First-principles data

The band of the O-H stretch of weakly hydrogen-bonded OH bonded to Ru and Si (one mode per cell) at the reacting site after the step Ru(chd)(CO)3 → Ru(chd)(CO)2* + CO (chd = 1,3-cyclohexadiene) on α-cristobalite SiO2(101) slab bearing 4.9 single silanols (≡Si-OH) per square nanometer of surface (cell area 1.6 nm²) was studied in rev-vdW-DF2 (remark: the product may have lower forms), where its mean length of the stretching bonds equals 0.982 Å. Within rev-vdW-DF2, the band of the As-H stretch of AsH2 bonded to Ge (one mode per cell) at the reacting site after the step AsH3(g) → AsH2* + H* (at two bonded surface atoms (bare Ge and bare Ge)) on otherwise H-passivated (110) surface of Si (cell area 1.3 nm²) (remark: the product may have lower forms) is found to have a mean length of the stretching bonds of 1.530 Å.